Calculated properties

Formula & Space group & System & Method & Remark & Result \\
\hline
CoNi$_3$Si$_4$ & P2$_1$/m, #11 & interstitial bromine atom & r2SCAN & - & volume that one added Br atom takes up 30.7 Å³; change of the cell's net moment with one Br atom added 0.00 μB \\
Ta3SiC2 & P63/mmc & interstitial Br & r2SCAN & - & volume that one added Br atom takes up 14.9 Å³; change of the cell's net moment with one Br atom added 0.00 μB \\
BaLa8CoSi6O26 & P3 & interstitial Br & r2SCAN+U & - & volume that one added Br atom takes up 21.0 Å³; change of the cell's net moment with one Br atom added -1 μB \\
ε-Cu$_3$Sn & Pmmn, #59 & interstitial bromine atom & r2SCAN & - & volume that one added Br atom takes up 45.8 Å³; change of the cell's net moment with one Br atom added 0.00 μB \\
CdZn$_3$Se$_4$ & P-43m, #215 & interstitial bromine atom & r2SCAN & - & volume that one added Br atom takes up 30.2 Å³; change of the cell's net moment with one Br atom added 1 μB \\
ScHf$_3$N$_4$ & Pm-3m, #221 & interstitial bromine atom & r2SCAN & with one N atom pushed out of its site & volume that one added Br atom takes up 29.4 Å³ \\
MAX-phase Zr$_2$GaC & - & interstitial bromine atom & r2SCAN & with one Ga atom pushed out of its site & volume that one added Br atom takes up 6.1 Å³ \\
MgRu$_2$O$_6$ & P4$_2$/mnm, #136 & interstitial bromine atom & r2SCAN & - & volume that one added Br atom takes up 14.3 Å³; change of the cell's net moment with one Br atom added 0.00 μB \\